TaRu7 in P-6m2 by DFT (r2SCAN) -> plasma frequency 5.75 eV, rms Fermi velocity 4.08 ×10⁵ m/s, resistivity times mean free path 6.64 ×10⁻¹⁶ Ω m², lowest plasma frequency 5.29 eV, highest plasma frequency 6.58 eV, resistivity times mean free path along best axis 4.69 ×10⁻¹⁶ Ω m²